crystal; symmetry; system; functional; remark; specific surface energy [J/m^2]
L10 VIr; -; (101)-oriented surface, 17.4 Å film; DFT-HSE06; doubtful: it includes the strain energy of another functional's geometry; 2.04
Hf4TiN5; I4/m; (001)-oriented surface, 4.5 Å film; PET-OMat-S (machine-learned potential); -; 1.19
MgCu2SiS4; I-42m; (100) surface, 5.4 Å film; PET-OMAD-S (machine-learned potential); -; 0.93
YMnFeSi2; I-4m2; (100) surface, 5.8 Å film; DFT (LDA); doubtful: it includes the strain energy of another functional's geometry; 2.61
CaCoNi2Ga4; R-3m; (11-20) surface, 4.0 Å film; DFT-HSE06; doubtful: it includes the strain energy of another functional's geometry; 1.27
Ir3PtGa4; P4/mmm; (110)-oriented surface, 4.1 Å film; DFT-HSE06; doubtful: it includes the strain energy of another functional's geometry; 1.87
BaPtZn3; I4mm; (100) surface, 8.8 Å film; SG4; doubtful: it includes the strain energy of another functional's geometry; 0.66
Ti4Al5; I4/mmm; (110) surface, 18.3 Å film; SevenNet-0 (machine-learned potential); -; 1.63
La2Ni3; Cmce; (110)-oriented surface, 4.4 Å film; PET-OMat-S (machine-learned potential); -; 0.69
NaCa3Bi2H; Immm; (100)-oriented surface, 6.9 Å film; DFT-PBEsol; -; 0.91
YVGe; P4/nmm; (100)-oriented surface, 3.9 Å film; DFT-PBEsol; -; 1.78
perovskite MnTiO3; -; (001)-oriented surface, 10.2 Å film; rigid-ion Morse (force field); not the ground state; 1.72
BaRh2In; R-3m; (10-10)-oriented surface, 8.0 Å film; PET-OMAD-S (machine-learned potential); -; 1.19
TaPt2; Cmcm; (001) surface, 7.1 Å film; DFT-HSE06; doubtful: it includes the strain energy of another functional's geometry; 2.02
La2NiAl4Ge2; I4/mmm; (100)-oriented surface, 8.5 Å film; HISS+SOC; doubtful: it includes the strain energy of another functional's geometry; 1.12
SnAs; P63/mmc; (10-10) surface, 10.3 Å film; HISS; doubtful: it includes the strain energy of another functional's geometry; 0.56
MgPd5Ag4; P4/mmm; (101)-oriented surface, 9.3 Å film; DFT-r2SCAN; -; 1.47
CoPdNi4; P3m1; (11-20)-oriented surface, 7.6 Å film; HSEsol; doubtful: it includes the strain energy of another functional's geometry; 1.70
RbNbCl6; R-3m; (11-20) surface, 14.4 Å film; OFR2; doubtful: it includes the strain energy of another functional's geometry; 0.05
MgSbSe2I; C2/m; (010) surface, 8.1 Å film; DFT-r2SCAN; -; 0.33
CaMgYZn; P4mm; (110)-oriented surface, 12.6 Å film; r2SCAN+SOC; doubtful: it includes the strain energy of another functional's geometry; 0.86
La4GaSb; C2/c; (100)-oriented surface, 8.2 Å film; HISS; doubtful: it includes the strain energy of another functional's geometry; 1.05
HfZr4Zn; P4/mmm; (110)-oriented surface, 6.6 Å film; PET-OMat-S (machine-learned potential); -; 1.46
Pd5Zn4Al; P4/mmm; (110)-oriented surface, 8.8 Å film; DFT-r2SCAN; -; 1.30
PtCu4Ga; P-3m1; (10-10) surface, 7.2 Å film; SevenNet-l3i5 (machine-learned potential); -; 1.09
ThPo2Br2; C2/m; (001)-oriented surface, 13.5 Å film; HSEsol; doubtful: it includes the strain energy of another functional's geometry; 0.07
RhNi3; Pmmn; (100)-oriented surface, 8.2 Å film; DFT-r2SCAN; -; 2.04
MgCd2Se3; P-3m1; (10-10)-oriented surface, 3.4 Å film; PET-OMAD-S (machine-learned potential); -; 0.46
Cs2KRhCl6; Fm-3m; (110) surface, 11.2 Å film; HISS+SOC; doubtful: it includes the strain energy of another functional's geometry; 0.21
Ca2HfO4; Pbam; (100) surface, 5.7 Å film; DFT-r2SCAN; -; 1.62
Rh2Zn4GeSi; P-6m2; (11-20)-oriented surface, 10.2 Å film; optB88-vdW; doubtful: it includes the strain energy of another functional's geometry; 1.26
Lu2Si2O7; P21/c; (010)-oriented surface, 15.9 Å film; PBEsol+D3; doubtful: it includes the strain energy of another functional's geometry; 1.48